Computed values

* RuAl (space group Pm-3m), step along [010] on the Al-ended (100) surface, unreconstructed, one layer high: r2SCAN+rVV10 on rescaled PBEsol geometries (remark: this method missed its lab check) step formation energy per length (extrapolated to an isolated step from terraces 6.0 to 14.9 Å wide) 348.1 meV/Å
* copper (Cu) (space group Fm-3m, No. 225), B step edge (close-packed, triangular microfacet) on the (111) face, non-reconstructed, one atomic layer in height: LDA on rescaled PBEsol geometries (remark: the same calculation in r2SCAN+rVV10 missed its lab check) step formation energy per length (extrapolated to an isolated step from terraces 5.1 to 13.8 Å wide) 126.9 meV/Å